Relaxed structures from a DFT study of the Al vacancy at the perfect basal screw dislocation in AlN (P63mc)

They can include metastable forms and reference structures, such as a clean host or a free molecule. Learned potentials proposed many of the starting structures, and made any amorphous part.

The defect in the dipole's cell (Al287N288, charge +2, net moment 1 μB), relaxed in r2SCAN:
575
Lattice="16.2484 -14.9327 1.5532 16.1962 14.9327 -1.5536 0 0 12.4276" pbc="T T T"
N 22.733 7.175 -0.707
Al 10.148 7.734 -0.57
Al 20.937 7.778 -0.52
N 20.939 9.67 -0.48
N 20.938 4.715 -0.445
Al 11.951 5.273 -0.385
N 11.944 7.168 -0.427
N 17.337 7.178 -0.393
Al 15.539 7.766 -0.367
N 15.541 9.66 -0.355
Al 11.956 10.221 -0.415
Al 17.333 10.258 -0.363
N 15.548 4.686 -0.3
Al 17.333 5.288 -0.328
N 17.328 12.152 -0.285
N 11.931 2.193 -0.177
N 17.327 2.192 -0.176
Al 15.529 2.791 -0.162
Al 15.538 12.737 -0.245
Al 25.601 0.326 -0.014
Al 22.473 0.515 0.034
N 15.552 -0.299 0.095
N 20.898 -0.335 0.068
Al 11.956 0.292 0.142
Al 17.323 0.296 0.059
N 3.771 2.209 0.19
Al 29.059 2.795 0.189
N 11.958 -2.793 0.343
Al 15.545 -2.199 0.252
N 10.198 -0.299 0.338
Al 20.943 -2.264 0.408
N 23.945 -0.44 0.422
N 25.452 2.203 0.354
Al 10.172 -2.183 0.487
Al 7.442 2.796 0.527
N 10.155 -5.265 0.604
N 7.439 4.694 0.599
Al 25.455 5.282 0.576
Al 22.734 -4.773 0.704
N 22.692 -2.899 0.773
Al 23.645 7.78 0.827
Al 6.534 -4.658 0.905
N 6.52 -2.764 0.946
Al 23.707 2.792 0.886
N 23.657 4.666 0.874
N 26.409 -5.304 0.983
Al 9.231 5.261 0.969
N 9.226 7.162 0.971
Al 20.028 5.299 1.124
N 20.032 7.183 1.05
Al 12.849 7.75 1.137
N 12.854 9.642 1.143
Al 20.028 10.262 1.095
Al 4.73 -2.189 1.165
Al 26.447 -2.23 1.169
N 9.179 2.195 1.232
N 12.855 4.684 1.193
N 18.246 4.687 1.226
Al 14.646 5.276 1.242
N 14.645 7.17 1.188
Al 18.233 7.774 1.153
N 18.235 9.666 1.18
Al 14.647 10.241 1.207
N 28.218 -2.819 1.251
Al 6.478 0.334 1.304
N 20.029 2.177 1.251
Al 18.224 2.793 1.349
N 14.652 12.136 1.297
Al 18.228 12.743 1.279
N 4.717 -0.293 1.376
N 26.554 -0.336 1.409
N 14.633 2.193 1.409
Al 12.841 2.79 1.363
N 31.78 -0.295 1.456
Al 1.123 0.304 1.47
Al 28.277 0.295 1.487
N 18.248 -0.306 1.631
Al 14.646 0.294 1.631
Al 20.011 0.287 1.621
N 14.644 -12.739 1.68
Al 18.237 -12.133 1.706
N 12.872 -0.299 1.711
N 28.175 2.193 1.745
N 18.247 -10.235 1.848
N 14.652 -2.789 1.823
Al 18.233 -2.211 1.828
Al 4.681 2.812 1.789
N 12.858 -10.246 1.908
Al 14.656 -9.651 1.854
Al 20.039 -9.647 1.943
N 14.647 -7.757 1.914
Al 18.24 -7.171 1.938
N 18.241 -5.274 1.924
Al 14.649 -4.684 1.909
Al 12.86 -2.195 1.869
Al 9.219 0.28 1.885
N 6.436 2.186 1.947
Al 26.403 2.798 1.911
N 20.036 -7.754 2.037
Al 12.854 -7.163 1.978
N 12.856 -5.273 1.987
Al 20.032 -4.705 2.015
N 20.02 -2.8 1.952
N 23.9 -0.542 2.021
N 9.238 -7.76 2.148
N 9.235 -2.768 2.085
N 26.37 4.68 2.092
Al 6.503 5.268 2.147
Al 9.246 -4.665 2.173
Al 23.679 -7.198 2.276
N 23.694 -5.291 2.275
Al 23.718 -2.411 2.303
N 7.452 -5.258 2.431
Al 22.737 5.28 2.448
N 22.733 7.17 2.399
Al 25.51 -4.755 2.535
Al 7.453 -2.176 2.489
N 22.706 2.078 2.515
Al 10.147 7.734 2.547
N 10.16 4.684 2.567
Al 20.938 7.778 2.586
N 20.941 9.669 2.627
N 25.514 -2.865 2.657
N 3.821 -2.778 2.718
N 7.502 -0.285 2.707
N 20.952 4.677 2.661
Al 11.951 5.272 2.724
N 11.943 7.166 2.684
N 17.336 7.175 2.713
Al 15.54 7.763 2.742
Al 11.953 10.218 2.693
Al 17.333 10.255 2.747
Al 29.117 -2.214 2.832
Al 10.153 2.796 2.776
Al 20.931 2.784 2.768
N 15.547 4.685 2.808
Al 17.334 5.283 2.776
N 15.541 9.657 2.759
N 17.329 12.15 2.827
Al 25.567 0.229 2.924
N 11.931 2.193 2.931
N 17.33 2.191 2.925
Al 15.532 2.789 2.943
Al 15.54 12.735 2.87
N 2.023 -0.291 3.001
N 29.147 -0.315 3.013
Al 3.805 0.317 2.981
Al 30.912 0.297 3.045
N 17.341 -12.732 3.237
Al 15.556 -12.139 3.25
N 15.559 -0.298 3.2
N 20.973 -0.333 3.202
Al 11.956 0.293 3.249
Al 17.337 0.295 3.16
Al 22.731 0.263 3.256
N 3.772 2.208 3.3
Al 29.084 2.799 3.305
N 15.555 -10.243 3.392
Al 17.348 -9.648 3.41
N 17.341 -2.787 3.391
Al 15.548 -2.198 3.36
N 10.198 -0.299 3.444
N 25.431 2.141 3.436
N 20.953 -10.222 3.496
Al 11.969 -9.645 3.492
N 11.947 -7.754 3.539
N 17.343 -7.752 3.485
Al 15.549 -7.166 3.468
N 15.55 -5.272 3.465
Al 11.955 -4.682 3.546
Al 17.341 -4.686 3.468
N 11.958 -2.792 3.451
Al 20.956 -2.241 3.496
Al 20.951 -7.18 3.606
N 20.956 -5.278 3.585
Al 10.173 -2.183 3.594
Al 7.442 2.796 3.637
Al 10.155 -7.157 3.685
N 10.157 -5.264 3.71
N 7.439 4.693 3.709
Al 25.452 5.288 3.679
N 22.751 -7.76 3.801
Al 22.751 -4.732 3.807
N 22.735 -2.829 3.815
Al 23.645 7.786 3.929
Al 6.534 -4.657 4.011
Al 23.681 2.766 3.981
N 23.662 4.656 3.974
N 26.405 -5.305 4.106
N 6.52 -2.763 4.053
Al 9.228 5.265 4.078
N 9.219 7.167 4.081
Al 26.432 -2.242 4.246
Al 20.027 5.289 4.217
N 20.03 7.178 4.15
Al 12.845 7.756 4.246
Al 20.027 10.262 4.201
Al 4.731 -2.189 4.273
N 9.179 2.194 4.34
N 12.853 4.686 4.303
N 18.241 4.689 4.333
Al 14.643 5.278 4.348
N 14.64 7.173 4.296
Al 18.233 7.772 4.258
N 12.845 9.65 4.256
N 18.235 9.664 4.288
Al 14.638 10.246 4.315
N 28.209 -2.82 4.353
N 26.484 -0.35 4.438
Al 6.478 0.334 4.412
N 20.015 2.186 4.365
N 14.631 12.143 4.407
Al 18.227 12.744 4.388
N 4.717 -0.294 4.485
N 14.631 2.194 4.513
Al 12.839 2.792 4.47
Al 18.222 2.795 4.451
N 31.788 -0.298 4.586
Al 1.127 0.305 4.588
Al 28.229 0.286 4.564
N 18.261 -0.3 4.733
Al 14.647 0.295 4.734
Al 20.037 0.299 4.702
N 14.666 -12.736 4.794
Al 18.241 -12.131 4.815
N 12.873 -0.299 4.817
N 28.161 2.188 4.838
N 14.654 -2.788 4.93
Al 18.248 -2.203 4.931
Al 4.681 2.815 4.897
N 12.87 -10.243 5.02
N 18.251 -10.232 4.956
Al 14.664 -9.648 4.963
N 14.651 -7.755 5.022
Al 18.246 -7.165 5.045
N 18.252 -5.267 5.03
Al 14.651 -4.683 5.016
Al 12.862 -2.194 4.976
N 23.759 -0.318 5.005
Al 9.22 0.28 4.992
Al 26.393 2.807 4.983
Al 20.043 -9.638 5.051
N 20.044 -7.742 5.146
Al 12.858 -7.162 5.084
N 12.859 -5.272 5.094
Al 20.044 -4.687 5.12
N 20.043 -2.785 5.057
N 6.435 2.186 5.056
N 9.235 -2.766 5.191
N 26.375 4.689 5.186
N 9.238 -7.754 5.253
Al 9.246 -4.662 5.278
Al 23.691 -2.216 5.34
Al 6.505 5.277 5.254
Al 23.675 -7.18 5.385
N 23.681 -5.272 5.381
N 7.453 -5.254 5.536
Al 22.73 5.297 5.536
N 22.731 7.184 5.498
Al 25.479 -4.705 5.631
Al 7.453 -2.177 5.596
N 22.673 2.186 5.642
Al 10.135 7.759 5.649
N 25.462 -2.799 5.738
N 10.158 4.687 5.674
Al 20.935 7.778 5.688
N 20.939 9.67 5.733
N 3.821 -2.778 5.826
N 7.502 -0.285 5.814
N 20.94 4.707 5.769
Al 11.946 5.28 5.831
N 11.931 7.179 5.792
N 17.333 7.179 5.82
Al 15.537 7.768 5.848
Al 11.932 10.238 5.798
Al 29.091 -2.208 5.937
Al 25.462 0.285 5.908
Al 10.152 2.799 5.884
Al 20.91 2.821 5.872
N 15.543 4.688 5.914
Al 17.33 5.288 5.879
N 15.536 9.663 5.866
Al 17.33 10.258 5.852
N 17.319 12.154 5.933
N 11.93 2.194 6.037
N 17.319 2.194 6.028
Al 15.525 2.793 6.047
Al 15.527 12.74 5.976
N 2.024 -0.291 6.114
N 29.085 -0.307 6.118
Al 3.806 0.318 6.09
Al 30.875 0.296 6.153
N 17.345 -12.73 6.348
N 15.557 -0.298 6.303
N 20.958 -0.296 6.31
Al 17.331 0.299 6.25
Al 22.686 0.376 6.343
Al 15.561 -12.138 6.365
Al 11.956 0.293 6.355
N 3.772 2.209 6.407
Al 29.063 2.795 6.407
N 15.559 -10.241 6.504
Al 17.352 -9.644 6.518
N 17.35 -2.785 6.495
Al 15.553 -2.198 6.465
N 25.418 2.19 6.506
N 20.955 -10.217 6.604
Al 11.972 -9.641 6.595
N 11.949 -7.75 6.644
N 17.347 -7.749 6.591
Al 15.551 -7.165 6.576
N 15.554 -5.27 6.572
Al 17.347 -4.683 6.572
N 11.959 -2.791 6.557
Al 20.958 -2.197 6.607
N 10.198 -0.3 6.551
Al 20.96 -7.159 6.713
N 20.972 -5.251 6.694
Al 11.956 -4.68 6.653
Al 10.173 -2.183 6.701
Al 7.442 2.797 6.742
Al 10.159 -7.147 6.787
N 10.159 -5.257 6.815
N 7.44 4.694 6.813
Al 25.467 5.315 6.774
N 22.753 -7.75 6.91
Al 22.762 -4.658 6.904
N 22.755 -2.734 6.913
Al 23.702 2.874 7.007
Al 23.644 7.78 7.037
Al 6.534 -4.659 7.118
N 23.674 4.739 7.066
N 26.38 -5.269 7.204
N 6.521 -2.764 7.16
Al 9.225 5.275 7.181
N 9.21 7.181 7.182
Al 26.374 -2.209 7.335
Al 20.018 5.304 7.319
N 20.028 7.188 7.259
Al 20.027 10.263 7.307
Al 4.732 -2.189 7.379
N 9.179 2.194 7.447
N 12.851 4.689 7.407
N 18.234 4.697 7.439
N 14.635 7.179 7.402
Al 12.84 7.767 7.35
Al 18.23 7.777 7.364
N 12.836 9.665 7.356
N 18.234 9.668 7.393
Al 14.631 10.252 7.42
N 28.161 -2.793 7.457
N 26.334 -0.307 7.514
Al 6.479 0.335 7.518
N 19.985 2.201 7.466
Al 14.64 5.282 7.454
N 14.612 12.152 7.511
Al 18.226 12.745 7.491
N 4.719 -0.294 7.592
N 14.629 2.195 7.62
Al 12.838 2.794 7.576
Al 18.196 2.805 7.555
N 31.764 -0.295 7.689
Al 1.113 0.305 7.692
Al 28.15 0.294 7.663
N 18.238 -0.302 7.834
Al 14.645 0.295 7.838
Al 19.994 0.331 7.76
N 14.648 -12.737 7.899
Al 18.242 -12.129 7.925
N 12.871 -0.298 7.923
N 28.127 2.189 7.942
N 14.655 -2.788 8.034
Al 18.25 -2.205 8.04
Al 4.681 2.815 8.002
N 12.863 -10.246 8.128
N 18.254 -10.228 8.065
Al 14.66 -9.65 8.07
N 14.648 -7.756 8.128
N 18.257 -5.264 8.138
Al 14.651 -4.682 8.122
Al 12.862 -2.193 8.082
N 23.745 -0.154 8.118
Al 9.22 0.28 8.099
Al 26.365 2.816 8.078
Al 20.046 -9.63 8.157
Al 12.857 -7.161 8.192
Al 18.247 -7.163 8.152
N 12.858 -5.271 8.201
Al 20.05 -4.686 8.227
N 20.053 -2.785 8.169
N 6.436 2.187 8.162
N 20.049 -7.728 8.252
N 9.235 -2.768 8.299
N 26.363 4.691 8.291
N 9.246 -7.735 8.356
Al 9.245 -4.665 8.386
Al 6.504 5.277 8.354
Al 23.667 -7.153 8.489
N 23.667 -5.227 8.491
Al 23.652 -2.115 8.495
N 7.452 -5.257 8.644
N 22.686 2.465 8.621
N 22.729 7.18 8.613
Al 25.465 -4.668 8.738
Al 7.453 -2.177 8.702
Al 22.732 5.289 8.652
Al 10.136 7.76 8.747
N 10.157 4.689 8.776
Al 20.935 7.782 8.796
N 20.939 9.672 8.84
N 3.819 -2.777 8.931
N 25.427 -2.749 8.852
N 7.503 -0.285 8.921
N 20.931 4.711 8.876
Al 11.946 5.281 8.936
N 11.932 7.179 8.894
N 17.333 7.182 8.927
Al 11.93 10.248 8.904
Al 29.065 -2.2 9.039
Al 10.152 2.799 8.988
Al 20.859 2.824 8.968
N 15.543 4.689 9.02
Al 17.328 5.292 8.988
Al 15.536 7.771 8.953
N 15.537 9.665 8.966
Al 17.33 10.26 8.957
N 17.321 12.155 9.035
Al 25.396 0.361 9.081
N 11.93 2.194 9.144
N 17.318 2.194 9.14
Al 15.529 12.74 9.074
N 2.022 -0.29 9.214
N 29.03 -0.299 9.211
Al 3.804 0.318 9.194
Al 15.522 2.793 9.156
Al 30.845 0.293 9.254
N 20.728 -0.378 9.381
N 15.55 -0.299 9.41
Al 17.321 0.297 9.361
N 17.335 -12.73 9.453
Al 15.549 -12.142 9.47
Al 11.956 0.293 9.462
N 3.771 2.209 9.512
Al 29.046 2.787 9.513
N 15.553 -10.245 9.61
Al 17.347 -9.647 9.623
N 17.346 -2.787 9.598
Al 15.549 -2.197 9.571
N 25.394 2.203 9.639
N 20.955 -10.218 9.707
Al 11.965 -9.643 9.704
N 17.343 -7.751 9.694
Al 15.548 -7.166 9.682
N 15.551 -5.271 9.677
Al 17.342 -4.686 9.677
N 11.959 -2.791 9.663
Al 20.963 -2.233 9.748
N 10.199 -0.3 9.658
N 11.947 -7.752 9.752
Al 20.965 -7.151 9.821
N 20.987 -5.229 9.808
Al 11.955 -4.68 9.76
Al 10.173 -2.184 9.808
Al 7.442 2.798 9.847
Al 10.157 -7.149 9.9
N 10.158 -5.259 9.926
N 7.439 4.696 9.918
Al 25.447 5.29 9.885
N 22.752 -7.751 10.008
Al 22.78 -4.633 10.035
N 22.798 -2.621 10.119
Al 23.642 7.783 10.145
Al 6.534 -4.658 10.224
Al 23.662 2.783 10.17
N 23.651 4.676 10.191
N 26.382 -5.266 10.296
N 6.52 -2.763 10.266
Al 9.228 5.269 10.286
N 9.218 7.174 10.285
Al 20.018 5.311 10.436
N 20.028 7.191 10.368
Al 20.027 10.263 10.414
Al 4.731 -2.189 10.485
Al 26.351 -2.201 10.464
N 12.854 4.686 10.511
N 18.238 4.695 10.546
N 14.64 7.176 10.507
Al 12.844 7.761 10.453
Al 18.23 7.779 10.472
N 12.845 9.658 10.452
N 18.234 9.669 10.499
Al 14.64 10.249 10.524
N 28.149 -2.777 10.569
Al 6.478 0.335 10.624
N 9.179 2.195 10.552
N 20.002 2.199 10.581
Al 14.643 5.28 10.562
N 14.633 12.146 10.613
Al 18.227 12.745 10.596
N 4.718 -0.293 10.696
N 26.245 -0.29 10.689
N 14.632 2.194 10.73
Al 12.84 2.792 10.683
Al 18.198 2.805 10.666
N 31.767 -0.295 10.776
Al 1.114 0.304 10.79
Al 28.127 0.284 10.784
N 18.215 -0.307 10.949
Al 14.645 0.294 10.948
Al 19.952 0.327 10.926
N 14.632 -12.741 11.003
Al 18.238 -12.131 11.028
N 12.871 -0.299 11.031
N 14.653 -2.788 11.141
Al 18.236 -2.213 11.147
N 28.122 2.181 11.055
Al 4.68 2.815 11.108
N 12.855 -10.252 11.234
N 18.25 -10.232 11.169
Al 14.653 -9.653 11.176
N 14.646 -7.758 11.234
N 18.245 -5.273 11.241
Al 14.649 -4.683 11.228
Al 12.86 -2.194 11.189
Al 9.219 0.28 11.205
Al 26.364 2.811 11.205
Al 20.042 -9.638 11.257
N 20.041 -7.741 11.345
Al 12.855 -7.162 11.299
Al 18.241 -7.17 11.256
N 12.857 -5.272 11.307
Al 20.035 -4.705 11.34
N 20.032 -2.805 11.279
N 6.436 2.188 11.268
N 9.234 -2.767 11.406
N 26.358 4.688 11.401
N 9.236 -7.753 11.464
Al 9.245 -4.663 11.494
Al 6.504 5.271 11.463
Al 23.672 -7.18 11.585
N 23.682 -5.265 11.588
N 7.451 -5.256 11.752
Al 23.725 -2.26 11.835
Al 7.452 -2.176 11.809
N 22.689 2.196 11.807
Al 22.735 5.287 11.768
Al 25.49 -4.722 11.857
N 10.16 4.686 11.883
N 3.821 -2.777 12.038
N 25.491 -2.823 12.001
N 7.501 -0.285 12.027
Al 29.092 -2.205 12.144
Al 10.153 2.797 12.094
Al 20.886 2.855 12.072
N 2.022 -0.29 12.316
N 29.084 -0.303 12.296
Al 3.805 0.318 12.299
Al 30.876 0.295 12.347
N 17.334 -12.731 12.556
Al 15.547 -12.141 12.57
N 15.552 -10.245 12.713
Al 17.346 -9.65 12.729
N 17.339 -2.79 12.708
N 20.953 -10.216 12.813
Al 11.96 -9.643 12.809
N 17.342 -7.754 12.802
Al 15.547 -7.168 12.788
N 15.548 -5.273 12.784
Al 17.339 -4.69 12.786
N 11.944 -7.753 12.858
Al 20.943 -7.192 12.926
N 20.94 -5.298 12.91
Al 11.953 -4.683 12.867
Al 10.152 -7.158 13.006
N 22.751 -7.754 13.116
